DFT results

| crystal | space group | system | theory | remark | result |
|---|---|---|---|---|---|
| CaNi₄AsP₂ | P4/mmm | - | PBEsol | - | formation enthalpy -0.68 eV/atom |
| tetragonal zircon BiVO4 | I41/amd | +1.6% biaxial strain in the (001) plane, other dimensions held | HSE06 | - | calculated E_gap 3.94 eV |
| Zr₂N₂Te | P6₃/mmc | at 15 GPa | revTPSS | - | density of states within about 0.2 eV of the Fermi energy 0.083 states/eV per atom |
| RhZr₂ | I4/mcm | - | PET-OMAD-S (machine-learned potential) | - | wavenumber of the lowest-lying optical phonon at the Brillouin zone centre (negative if imaginary) 80.52 cm^-1 |
| Y₅AlSb₆ | R3 | - | r²SCAN | - | formation enthalpy -0.92 eV/atom |
| ZrAuGe2 | P4/nmm | - | MACE-MPA-0 (machine-learned potential) | - | C44 58.44 GPa; Hill-averaged Poisson ratio 0.298; speed of sound (longitudinal, polycrystalline) 4.671 km s⁻¹; shear sound speed (polycrystalline) 2.505 km s⁻¹; θD^el 316.2 K |
| LaCuS₂ | P3m1 | at 1 GPa | r²SCAN | - | wavenumber of the lowest-lying optical phonon at the Brillouin zone centre (negative if imaginary) 58.85 cm^-1; orientationally averaged electronic relative permittivity εr,∞ 7.639; isotropically averaged refractive index n(λ → ∞) 2.764; double refraction (ne − no) -0.009 |
| Zn2CdO3 | Cmc21 | - | SevenNet-0+D3(BJ) (machine-learned potential) | - | formation enthalpy -1.34 eV/atom |
| Fr₂AgAsCl₆ | Fm-3m | - | PET-MAD-S 1.6+D3(BJ) (machine-learned potential) | without LO-TO splitting | highest-frequency Γ mode without LO–TO splitting 259 cm^-1 |
| CaLi₂In | Fm-3m | - | r2SCAN-L | - | formation enthalpy -0.31 eV/atom |
| HfSc₃Ta₄Ga₄ | I4mm | -3% uniaxial strain along [100] | HSE06 | - | density of states within about 0.4 eV of the Fermi energy 0.486 states/eV per atom; uniaxial stress (tension positive) -9.074 GPa |
| Ag₃Al₅ | P4mm | - | r²SCAN | - | V/N 16.3 Å3/atom |